compound; space group; case; method; remark; ΔEf [eV per atom]; experimental value
NiAgAl4; No. 156; -; DFT (LDA); doubtful: it includes the strain energy of another functional's geometry; -0.17; -
ordered Mg2PdGa0.5Al0.5; No. 189; -; TPSS; doubtful: it includes the strain energy of another functional's geometry; -0.46; -
Fe3Zn; No. 139; -; vdW-DF-cx; -; 0.01; -
TiCu5Au4; No. 12; -; DFT (r2SCAN); -; -0.13; -
AlB4N2P3; No. 160; -; vdW-DF; doubtful: it includes the strain energy of another functional's geometry; -0.27; -
LiCuAlGaSe4; Ama2; -; DFT-PBEsol; -; -0.73; -
AuAgSi4P4; No. 13; -; PET-OMat-S (machine-learned potential); -; 0.13; -
Sc8AsP3Sb4; I4/mmm; -; hybrid DFT (HSE06); doubtful: it includes the strain energy of another functional's geometry; -1.30; -
NaLiGaSbS4; No. 10; -; PET-OMAD-S (machine-learned potential); -; -0.78; -
Sr2GeO4; Ama2; -; DFT (r2SCAN); -; -2.72; -
Pt2PdNi4; No. 12; ferromagnetic; DFT-PBEsol; -; -0.02; -
Sr2NiCu; No. 194; -; DFT (r2SCAN); -; -0.04; -
CsHfI3; No. 194; -; DFT (r2SCAN); -; -1.24; -
Fe5CoNi; R3m; -; MACE-MPA-0 (machine-learned potential); -; 0.09; -
CoNi2Cu2Al5; No. 99; -; optB88-vdW; doubtful: it includes the strain energy of another functional's geometry; -0.45; -
MnNi6Zn; No. 187; -; PET-OMat-S (machine-learned potential); -; -0.10; -
L12 Ni3Ge; -; -; SevenNet-l3i5 (machine-learned potential); -; -0.28; formation enthalpy = -117 kJ/mol, or -0.303 eV/atom
ScBi2AlGaN5; No. 8; -; DFT (r2SCAN); -; -0.36; -
HfTiPd6; P4/mmm; -; DFT-PBEsol; -; -0.78; -
IrPd2NiSi4; Pm; -; AM05; doubtful: it includes the strain energy of another functional's geometry; -0.64; -
Mg2SnS4; P-3m1; -; DFT-PBEsol; -; -0.99; -
K3RbMgP2; No. 160; -; DFT (r2SCAN); -; -0.45; -
In6GaSb7; No. 146; -; DFT-PBEsol; -; -0.08; -
Ag5CoSn2; No. 160; -; DFT (r2SCAN); doubtful: it includes the strain energy of another functional's geometry; 0.17; -